Computed values

## Pt2Cu3Al4 in P2/m
MS-PBEl results
average DOS within approximately ±0.4 eV of the Fermi level: 0.342 states/eV per atom

## L12 TaCo3, Sb substituting for Ta, Sb doping level: 12.5%
r²SCAN+rVV10+SOC results
average DOS within approximately ±0.4 eV of the Fermi level: 0.836 states/eV per atom

## TaIr2 in Pnma, Ti substituting for Ta, 1 out of 8
DFT (PBEsol) results
average DOS within approximately ±0.4 eV of the Fermi level: 0.569 states/eV per atom

## Pd5AuIn3 in P63/mcm, neutral Pd vacancy (11-fold site), supercell size: 36 atoms
r²SCAN+SOC results
average DOS within approximately ±0.4 eV of the Fermi level: 0.342 states/eV per atom

## Y4Co4InGa in P4/m
HISS results
remark: doubtful: it relaxed to a cell whose proportions differ from the given one's by over 8%
average DOS within approximately ±0.4 eV of the Fermi level: 0.297 states/eV per atom
DOS spin polarization near E_F: 25.79 %
largest local magnetic moment (spin contribution): 1.831 μ_B
excess enthalpy over a mechanical mixture of P4/mbm Y2Co2In and P4/mbm Y2Co2Ga: -32.74 meV per atom

## RuPtNi2Al4 in P4mm, neutral Al vacancy (next to 6 Al, 4 Ni and 4 Pt), supercell size: 32 atoms
vdW-DF-cx results
average DOS within approximately ±0.4 eV of the Fermi level: 0.394 states/eV per atom

## AgGa2Al5 in C2/m, neutral Ag on the Al site (site 4 of 4), supercell size: 32 atoms
DFT-LDA results
average DOS within approximately ±0.4 eV of the Fermi level: 0.357 states/eV per atom

## La2Pt4NiGa3 in C222, Pb substituting for Ga (5-fold site), 1 in 9
hybrid DFT (HSE06) results
average DOS within approximately ±0.4 eV of the Fermi level: 0.402 states/eV per atom

## Cr3GaC2 in P63/mmc, Mo substituting for Cr (6-fold site), 1 out of 24
DFT (r2SCAN) results
average DOS within approximately ±0.4 eV of the Fermi level: 0.501 states/eV per atom
DOS spin polarization near E_F: 48.44 %
total spin magnetic moment of the cell: 42.23 μ_B
largest local magnetic moment (spin contribution): 2.162 μ_B

## Zr7TaAu2C4As2 in Cm, two dopants in close proximity
DFT (PBEsol) results
average DOS within approximately ±0.4 eV of the Fermi level: 0.524 states/eV per atom

## W5Si3 in C2/c, In substituting for W (6-fold site), 1 out of 20
HISS results
average DOS within approximately ±0.4 eV of the Fermi level: 0.409 states/eV per atom

## ZrAuIn in P63/mmc, neutral Zr-on-Au antisite, 36-atom cell
r²SCAN+SOC results
average DOS within approximately ±0.4 eV of the Fermi level: 0.501 states/eV per atom

## HfZr2Se3Te3 in P3m1, neutral Zr vacancy (next to 3 Se and 3 Te), 36-atom cell
MS1 results
average DOS within approximately ±0.4 eV of the Fermi level: 0.233 states/eV per atom

## YbAl2Si2 in P-3m1, neutral H in an interstitial position, supercell size: 30 atoms
r²SCAN+SOC results
remark: doubtful: the average over energy may be far from the value at the Fermi level itself, and can even change the other way
average DOS within approximately ±0.4 eV of the Fermi level: 1.926 states/eV per atom

## TaCo2Cu in P4/mmm, Zr substituting for Ta, 1 out of 8
DFT (PBEsol) results
remark: doubtful: the average over energy may be far from the value at the Fermi level itself, and can even change the other way
average DOS within approximately ±0.4 eV of the Fermi level: 0.410 states/eV per atom

## Pd4Ag5 in C2/m, In substituting for Pd (next to 8 Ag and 4 Pd), 1 out of 16
SG4 results
average DOS within approximately ±0.4 eV of the Fermi level: 0.423 states/eV per atom

## Sc6As2Se3S in C2
DFT (PBEsol) results
average DOS within approximately ±0.4 eV of the Fermi level: 0.446 states/eV per atom
isotropic shear modulus μ (Hill approximation): 54.50 GPa
E_Hill: 136.7 GPa
maximum phonon frequency at Γ (simulation cell): 311.9 cm-1
excess enthalpy over a mechanical mixture of Immm Sc3AsSe2 and Immm Sc3AsS2: 0.332 meV per atom
Hill-averaged Poisson ratio: 0.254

## HfTiCr4 in F-43m, neutral Cr-on-Hf antisite, 24-atom cell
DFT-LDA results
average DOS within approximately ±0.4 eV of the Fermi level: 0.843 states/eV per atom

## BaAg3Te3 in R-3
DFT (PBEsol) results
average DOS within approximately ±0.4 eV of the Fermi level: 0.563 states/eV per atom

## MnIr5Sn6 in P-31m, intermediate pair configuration
DFT (r2SCAN) results
average DOS within approximately ±0.4 eV of the Fermi level: 0.445 states/eV per atom
DOS spin polarization near E_F: -6.00 %
total spin magnetic moment of the cell: 7.076 μ_B
largest local magnetic moment (spin contribution): 3.901 μ_B
E(pair) − E(isolated defects): -0.250 eV

## PtBi2 in P-3m1, Sb substituting for Bi, 5.56% Sb
SCAN results
average DOS within approximately ±0.4 eV of the Fermi level: 0.560 states/eV per atom

## Ni2InO4 in I41/amd, S substituting for O, 1 in 16
r²SCAN-L results
average DOS within approximately ±0.4 eV of the Fermi level: 0.334 states/eV per atom
DOS spin polarization near E_F: 98.58 %
total spin magnetic moment of the cell: 12 μ_B
largest local magnetic moment (spin contribution): 1.497 μ_B

## WAl5 in P6322, Mo substituting for W, 1 out of 6
TPSS results
average DOS within approximately ±0.4 eV of the Fermi level: 0.195 states/eV per atom

## Zr2TiCN2 in P3m1, Ta substituting for Zr (next to 3 C and 3 N), 1 out of 8
DFT (r2SCAN) results
average DOS within approximately ±0.4 eV of the Fermi level: 0.328 states/eV per atom